Calculated properties

LDA gives a parallel MoGe₂N₄ bilayer in the intermediate stacking midway from AbBcBbA BcCaCcB to AbBcBbA CaAbAaC (site order: bottom to top, uppercase = anion) (remark: not checked against measurements) an energy relative to AbBcBbA BcCaCcB stacking of 14.04 meV per unit cell and an interlayer spacing between the facing atomic planes of 2.964 Å. rev-vdW-DF2 predicts that a bilayer of WSiGeN4 (N-Si-N-W-N-Ge-N from the bottom) midway between AbBcBbA BcCaCcB and AbBcBbA CaAbAaC stacking (sites lettered from the bottom, anions in capitals) (remark: not checked against measurements) has an energy relative to AbBcBbA BcCaCcB stacking of 9.98 meV per unit cell, an interlayer spacing between the facing atomic planes of 3.032 Å and an electrostatic potential step (vacuum above minus below) of -1011.9 mV. LDA predicts that a bilayer of MoSiGeN4 (N-Si-N-Mo-N-Ge-N from the bottom) midway between AbBcBbA BcCaCcB and AbBcBbA CaAbAaC stacking (site order: bottom to top, uppercase = anion) (remark: not checked against measurements) has an energy relative to AbBcBbA BcCaCcB stacking of 8.59 meV per unit cell, an interlayer spacing between the facing atomic planes of 3.032 Å and an electrostatic potential step (vacuum above minus below) of -1049.6 mV.